UGdH2I4 in P-6m2 was studied in r²SCAN+rVV10, where its magnetisation equals 0.16 T.
FrEuPS4 in P21/m was studied in r²SCAN+rVV10, where its magnetisation equals 0.42 T.
CuPtO4 in P21/c was studied in DFT (r2SCAN), where its magnetisation equals 0.19 T and its spin polarisation at Fermi level equals -93 %.
Within DFT (r2SCAN), PdTi6Ge in Pm-3 is found to have a magnetisation of 0.048 T and a spin polarisation at Fermi level of -14 %.